First-principles data

r2SCAN+rVV10 gives the reaction Ge2H6(g) → Ge2H5* + H* (dissociative adsorption; Ge2H5 goes to the Ge adatom and H to the Ge rest atom) at an adatom and the nearest rest atom (bare Ge and bare Ge) on clean Ge(111)-2×2 with adatoms (1.66 nm² cell) (remark: not checked against measurements) an adsorption energy before reaction (negative if bound) of -0.36 eV and a reaction energy (from the separated reactants to the product) of -1.18 eV.
HSE06-D3(BJ)//r2SCAN+rVV10 with a ωB97M-V cluster correction predicts that the reaction GeH3SiH3(g) → GeH3* + SiH3* (dissociative adsorption) at the two atoms of one dimer (bare Si and bare Si) on otherwise passivated Si(001)-(2×1):Cl surface (cell area 2.36 nm²) (remark: not checked against measurements) has an adsorption energy before reaction (negative if bound) of -0.84 eV and a reaction energy (from the separated reactants to the product) of -2.75 eV.